Calculated properties

crystal	symmetry	system	functional	shortest Nb–Se separation, defect charge +2 [Å]	off-center distance of the Nb dopant, charge state +2 [Å]	shortest Nb–Se separation, defect charge +1 [Å]	off-center distance of the Nb dopant, charge state +1 [Å]	shortest Nb–Se separation, defect charge 0 [Å]	off-center distance of the Nb dopant, charge state 0 [Å]
α-GeSe	#62	Nb substitutional on Ge	DD-RSH-CAM	2.63	0.56	2.62	0.56	2.62	0.81